Simulation summary

Q: What does r2SCAN+rVV10 give for substitutional bromine on the chlorine site (BrCl) (2-fold site) in MnKCl3 in I4/mcm (1 out of 24)?
A: The net spin moment of the cell is 0.000 μB and the largest spin moment on one atom is 4.489 μB.

Q: What does DSH give for the neutral nitrogen vacancy (VN) (next to 3 Al and 1 In) in Al4In3N7 in Imm2 (supercell size: 28 atoms) (remark: doubtful)?
A: The net spin moment of the cell is 0.500 μB and the largest spin moment on one atom is 0.024 μB.